LDA run on ordered ZnSe0.5Te0.5 (space group P3m1) (remark: without LO-TO splitting) finished: maximum zone-center phonon frequency (no LO-TO splitting) = 222 cm^-1
PBEsol run on Th2SbO2I (space group P4mm) finished: C44 = 66.74 GPa, Poisson's ratio (Hill) = 0.214, longitudinal wave velocity of the polycrystalline aggregate = 3.951 km s⁻¹, shear sound speed (polycrystalline) = 2.384 km s⁻¹, Debye temperature derived from elastic moduli = 282.6 K
SevenNet-l3i5 (machine-learned potential) run on PbGeO3 (space group Cm) finished: formation enthalpy = -1.3 eV/atom
PBEsol run on TiWO5 (space group Pmc21) finished: atomic volume = 16 Å3/atom